Task: estimate the RPBE result for a (111)-oriented NiRuGa2 surface in P4/mmm (remark: on (111), nearest to Ru).
Answer: DFT-RPBE H2S dissociation barrier starting from the gas-phase molecule 0.00 eV

Q: What does RPBE give for a (110)-oriented Pd4Au3Zn surface in P4/mmm (remark: on the Pd2AuZn side of (110), with the saddle 0.06 eV below the gas)?
A: The DFT-RPBE H2S dissociation barrier starting from the gas-phase molecule is 0.00 eV.

Task: estimate the RPBE result for the (201) surface of Fe2CoB2 in P4/mbm (remark: on (201), S next to Co and Fe, H to Fe).
Answer: DFT-RPBE H2S dissociation barrier starting from the gas-phase molecule 0.07 eV